Pt2B(0001)/lead selenide (111) interface
functional: r²SCAN+rVV10
shortest distance across: 2.75 Å
interface dipole: 1.39 eV

praseodymium nitride (100) with a monoclinic molybdenum ditelluride (001) overlayer
functional: r²SCAN+rVV10 with HSE06 band edges
remark: this method failed a lab check: a barrier's change between two metals on one substrate; 4f levels left out
electron barrier: 0.19 eV
hole barrier: 0.22 eV